Computed values

r²SCAN+rVV10 predicts that In(101) on LiF(001) (rock salt structure) has an interlayer distance at the interface of 3.23 Å. r²SCAN+rVV10 gives Pd(001) on HfSiO4(101) (zircon structure) an interlayer distance at the interface of 2.11 Å. r²SCAN+rVV10 gives Au(111) on LaScO3(100) (orthorhombic perovskite structure) an interlayer distance at the interface of 2.14 Å. r²SCAN+rVV10 gives the Ti(0001)/Sr-terminated orthorhombic perovskite-structured SrHfO₃(010) interface an interlayer distance at the interface of 2.48 Å. r²SCAN+rVV10 predicts that the Co(0001)/HfO₂(210) (polar orthorhombic hafnia type) interface has an interlayer distance at the interface of 1.70 Å. r²SCAN+rVV10 gives the Cu(111)/matlockite-structured LaOBr(001) interface an interlayer distance at the interface of 2.78 Å. r²SCAN+rVV10 gives the Sn(100)/matlockite-structured LaOBr(001) interface an interlayer distance at the interface of 3.50 Å. r²SCAN+rVV10 gives Cu(111) on SrHfO3(001) (orthorhombic perovskite structure) an interlayer distance at the interface of 1.90 Å.